First-principles data

1. interfacial diffusion of Ru at the Rh(111)/TaN(0001) coincidence interface with Ta-terminated WC-type TaN, lattices matched 16:13 by surface cells, in-plane rotation 13.9°, TaN lattice strained to fit by 1.5% and 1.5%: RPBE (remark: the same calculation in r2SCAN missed its lab check; an idealized interface) migration barrier of the pair of substitutional Ru and a vacancy on Rh sites (along [-101]) 1.51 eV, migration barrier of the pair of substitutional Ru and a vacancy on Rh sites (along [1-21]) 1.51 eV